Computed values

Within rev-vdW-DF2, C_Ge (q = 0) (site 3 of 6) in Ge₆Si₅C₃ [Cm, #8] (28 atoms/cell) is found to have a density of states N(E) averaged over approximately EF ± 0.4 eV of 0.059 states/eV per atom.
Within r²SCAN, V_Y (q = 0) in Y₂ZnAl [Fm3̄m, #225] (32-atom simulation cell, with respect to the elemental phases) is found to have a defect formation enthalpy ΔHf of 2.5 eV.